Calculated properties

At the harmonic transition-state theory on optB88-vdW//rev-vdW-DF2 level, the reaction Rh(C2H4)2(Cp)* → Rh(cyclo[CCHCHCHCH])(C2H4)2* + H* on Rh(211) precovered with 7.9 O per nm² (1.78 nm² cell) (remark: the same calculation in rev-vdW-DF2 missed its lab check on clean surfaces' barriers; the layer rearranges into a higher form than its reference, and a lower one may exist; an adsorbate's ring lies on the surface, and has nearly left its metal; an adsorbed state may be short-lived; the barrier may be too high, as the path starts above the reactants' lowest state; may be too fast, as any rise to the separated fragments isn't counted) shows a log10 k$_{f}$(200 °C) in s⁻¹ of 2.6, a log10 k$_{f}$(300 °C) in s⁻¹ of 4.5 and a log10 k$_{f}$(400 °C) in s⁻¹ of 5.8.

At the RPBE on rescaled r2SCAN geometries level, the Ti_Al-H_i pair in Al (#225) (108-site supercell, 4.32 Å apart, sharing 1 host neighbour, H beside 4 Al) (remark: not checked against measurements; may not be converged with the k-mesh) shows a binding energy of the complex (positive if association is favoured) of -0.018 eV.

At the r2SCAN level, an O atom (bonded to 3 Ga at 1.85 to 1.91 Å) in Ga$_{2}$O$_{3}$ with an amorphous structure (defect-free, quenched sample 5) (remark: such values missed their lab check; a learned potential made the glass) shows a NQCC C_Q for ¹⁷O of 5.13 MHz and a η$_{Q}$ of 0.43.

According to r2SCAN, an In atom (bonded to 5 O; to 4 O without the defect; 3.83 Å from the defect) at an O vacancy holding one H (charge +1; as H on metal; the missing O was bonded to 2 In and 2 Ga; nearest metals Ga at 1.9 Å, In at 2.3 Å, Ga at 2.4 Å, In at 2.5 Å and Ga at 3.4 Å) in amorphous In-Ga oxide (In:Ga = 3:1) (remark: such values missed their lab check, which had only other elements; a learned potential made the glass; the structure isn't a minimum in HSE06; includes a lasting rearrangement of the glass) has a ¹¹⁵In NQCC (C_Q) of -163 MHz and a η$_{Q}$ of 0.31.

At the ωB97M-V//r2SCAN+rVV10 level, the ligand transfer F* + Hacac → acac* + HF, which hands acac to a top Sr atom (originally bonded to 7 F) on SrF$_{2}$(111) slab (1.29 nm² cell) (remark: not checked against measurements) shows an adsorption energy before reaction (negative if bound) of -0.91 eV, a reaction energy at infinite separation of both reactants and products of 0.32 eV, a ΔE$_{rxn}$ (separated reactants → adsorbed products, before desorption) of -0.09 eV and a desorption energy of the product molecule of 0.42 eV.

According to r2SCAN on HSE06 geometries, the point defect $\mathrm{Na_{C}}$ in C (#227) (charge -2, spin 1/2, about C3v symmetry, nucleus: C with 4 C at 1.52 to 1.55 Å, 2.23 Å from the atom with the most spin, mean of 3 alike) has a net unpaired spin inside the atomic Voronoi polyhedron of 0.038 electrons.

At the HSE06 level, V_O–N complex near the a-Al$_{2}$O$_{3}$/a-InGa$_{3}$Zn$_{2}$O$_{8}$ interface (0.3 Å into the amorphous InGa3Zn2O8 from interface 1) (remark: one site in one model; shallow levels aren't counted; the passivant doesn't stay bonded at the defect; a nearby site is lower; a lower state of another sort isn't counted; includes a wider rearrangement of the stack; a more oxidized form may be more stable; its depth differs with its charge) shows a q(E$_{F}$ = E$_{VBM}$), a-InGa$_{3}$Zn$_{2}$O$_{8}$ of 5 e.

According to r2SCAN, an O vacancy with added 2 H near the interface of amorphous HfO2 on amorphous Al2O3 (0.1 Å into the amorphous Al2O3 from interface 1) (remark: one site in one model; a lower structure may be missing; the passivant doesn't stay bonded at the defect; binding against interstitial H probably comes from the glass's unlike sites, not an attraction; includes a wider rearrangement of the stack; not checked against measurements) has an E$_{bind}$ (>0 if bound) with respect to 2 separate H_i at 4.6 Å inside a-Al$_{2}$O$_{3}$, E$_{F}$ at the a-HfO$_{2}$ mid-gap of 0.51 eV.

At the r2SCAN level, interstitial H at the As core of the 90° Shockley partial in AlAs (F-43m) (Burgers vector 1/6⟨112⟩, line along ⟨110⟩, glide plane (111), core structure: glide set, with the double-period reconstruction, one defect per 16.1 Å of line) (remark: not checked against measurements) shows a charge transition level ε(+1/-1) in the bulk, relative to the VBM of 0.81 eV.

According to DD-RSH-CAM, the point defect $\mathrm{Be_{Sn}}$ in rutile SnO$_{2}$ (#136) (remark: the host's gap may be too wide) has a (2+/+) level relative to the valence band maximum of 1.66 eV and a (2+/+) level's depth below the conduction band minimum of 2.48 eV.

According to HSE06, the $\mathrm{Zr_{Al}}$–$\mathrm{C_{N}}$ pair in wurtzite AlN (charge +1, spin 1/2, about C3v symmetry, nucleus: C with 3 Al at 1.97 Å and 1 Zr at 2.10 Å, part of the defect and with the most spin) has a ¹³C Fermi contact term a of 49.2 MHz, a b(¹³C) (where A∥ = a + 2b) of 59.5 MHz, a net unpaired spin inside the atomic Voronoi polyhedron of 0.654 electrons, an atomic s spin population ρ$_{s}$ (PAW sphere) of 0.018 electrons and an integrated p spin density inside the atomic PAW sphere of 0.338 electrons.

According to harmonic transition-state theory on rev-vdW-DF2, the reaction Hf(HF)(NH)F* → Hf(NH)F* + HF* on Hf/N-terminated HfN(100) (remark: this method missed its lab check on barriers; freeing the products takes more than this barrier; a reactant or product has no intact minimum) has a log10 k$_{f}$(200 °C) in s⁻¹ of 9.7, a log10 k$_{f}$(300 °C) in s⁻¹ of 10.3 and a log10 k$_{f}$(400 °C) in s⁻¹ of 10.6.

At the harmonic transition-state theory on r2SCAN+rVV10//rev-vdW-DF2 level, cleavage of CH$_{3}$C(C)CH$_{2}$* into CH$_{2}$C(C)CH$_{2}$* + H* on a D0₂₃ ZrAl$_{3}$(110) slab terminated by Al (remark: the same calculation in rev-vdW-DF2 missed its lab check on barriers) shows a log10 k$_{f}$(200 °C) in s⁻¹ of 2.3, a log10 k$_{f}$(300 °C) in s⁻¹ of 4.1, a log10 k$_{f}$(400 °C) in s⁻¹ of 5.4 and a log10 k$_{b}$ (s⁻¹ per site, unit coverages) at 300 °C of 3.2.

At the PBEsol ΔSCF on r2SCAN+rVV10 geometries level, a C atom (in C2H6Al; bonded to 3 H and Al; C-Al 1.95 Å) of the adsorbed product of the step AlMe3 → AlMe2* + Me* on pristine (110) facet of rutile-type TiO$_{2}$ (coverage 0.87 per nm²) (remark: not checked against measurements; the product may have lower forms) shows a C 1s XPS chemical shift vs. gas-phase Al(CH3)3 (its C bonded to 3 H and Al) of -1.04 eV.

According to ωB97M-V//ωB97X-D3(BJ), the gas-phase dissociation W(CO)4(thf)⁺ → W(CO)3(thf) + CO⁺ (thf: tetrahydrofuran) (remark: not checked against measurements; far from the other functionals) has a ΔE$_{diss}$(0 K) of 9.21 eV.

According to ωB97M-V/SMD//B3LYP-D4, the aqueous oxidation of the Si-H bond of Si(SiH3)3-H (a cluster model of silicon) by H2O2 with HF (3 further explicit waters, etchant at 1 mol/L, its parts already together, one-step oxidation) (remark: this method missed its lab check) has an overall free-energy barrier ΔG‡ (25 °C, largest climb from the reactants or any earlier minimum) of 146.0 kJ mol⁻¹ and a decadic logarithm of the Eyring–Polanyi rate per bond in s⁻¹ at 25 °C with the pre-formed etchant complex at 1 mol dm⁻³ of -12.8.

At the LAK on r2SCAN geometries level, an O atom (bonded to 3 In and 1 Zn; 2.79 Å from the defect) at an O vacancy (charge +2; the missing O was bonded to 4 In; nearest metals In at 2.1 Å, In at 2.3 Å, In at 2.5 Å, In at 2.6 Å and In at 3.3 Å) in amorphous indium-zinc oxide (2:1 In:Zn) (remark: such values missed their lab check; a learned potential made the glass) shows a NQCC C_Q for ¹⁷O of 2.84 MHz.

According to ωB97M-V//r2SCAN+rVV10, trisilylamine adsorbed on hydroxylated monoclinic HfO2(-111), with 2.3 terminal OH, 2.3 bridging OH and 2.3 H2O per nm² (coverage 0.76 per nm², intact) (remark: not checked against measurements) has an E$_{ads}$ (negative for stable adsorption) of -0.82 eV.

According to RPBE//r2SCAN+rVV10, the etch step *GaF2 + F2(g) → *GaF2-F + F (on 1 P), where F is shared with Ga (F2 splitting its F-F bond; once the site has reacted with 2 F2) on clean (110) facet of GaP (1.25 nm² cell) (remark: not checked against measurements; a surface atom is also pulled from its site) has an E$_{rxn}$ (product minus isolated reactants) of -5.41 eV.

According to PBEsol ΔSCF on HSE06 geometries, an O atom (bonded to 2 Si at 1.72 to 1.73 Å and 1 In at 2.19 Å; 4.6 Å from the defect's centre; 0.3 Å into the amorphous SiO2 from the interface) at an O vacancy (charge +2; 2.9 Å into the amorphous SiO2 from the interface) in a stack of a-SiO$_{2}$/a-InGaZnO$_{4}$ stack (model 2) (remark: atoms' shifts narrowly missed their lab check; one small model of the interface; includes a wider rearrangement of the stack; atoms move off their sites; not converged with the cell's size) has an O 1s binding energy shift with respect to the same atom without the defect of 2.95 eV and an initial-state term of ΔE$_{B}$(O 1s) relative to the same atom in the defect-free model of 2.73 eV.

At the r2SCAN level, an ordered alloy with S on 1 of 16 Mo sites in Mo (Im-3m) (neutral Mo15S cell of symmetry P4mm) (remark: good to about 1 Å³) shows a ΔV per S atom vs. the undoped host of -1.0 Å3.

According to harmonic transition-state theory on rev-vdW-DF2, Si$_{2}$Cl$_{6}$* → 2 SiCl$_{3}$* over I-covered, Si-terminated TaSi$_{2}$(10$\bar{1}$2) at an I density of 5.2 nm⁻² (1.53 nm² cell) (remark: this method missed its lab check on clean surfaces' barriers; only an estimate, as no saddle converged; may be too fast, as any rise to the separated fragments isn't counted) has a log10 k$_{f}$(200 °C) in s⁻¹ of -9.0, a log10 k$_{f}$(300 °C) in s⁻¹ of -4.9, a log10 k$_{f}$(400 °C) in s⁻¹ of -2.0 and a log10 of the reactive sticking coefficient at 300 °C, neglecting site blocking by the layer of -17.3.

According to HSE06, a V_O–H pair near the Al$_{2}$SiO$_{5}$/GaN(0001) heterointerface (1.1 Å into the amorphous Al2SiO5 from interface 2, the N face, (000-1), of GaN against Al2SiO5) (remark: one site in one model; a lower structure may be missing; the passivant doesn't stay bonded at the defect; includes a wider rearrangement of the stack; its depth differs with its charge; not checked against measurements) has a H dissociation energy to an interstitial site 2.8 Å into a-Al$_{2}$SiO$_{5}$, E$_{F}$ at the GaN VBM (positive if bound) of -0.13 eV and a hydrogen binding energy relative to the interstitial 2.8 Å inside amorphous Al$_{2}$SiO$_{5}$, with the Fermi level at the middle of the GaN band gap (positive if bound) of -0.13 eV.

According to HSE06 on r2SCAN+rVV10 geometries, the polar Pca2₁ phase of ZrO$_{2}$ with 12.5 cat.% Ga and compensating vacancies on 3.12% of O sites (clamped to the polar phase's (001) plane at 0% biaxial strain, in its own lowest orientation, one quasi-random Zr28Ga4O62 cell) (remark: not checked against measurements; the best-oriented polar phase is strongly distorted) has a calculated band gap E$_{g}$ (counting any defect levels) of 5.40 eV.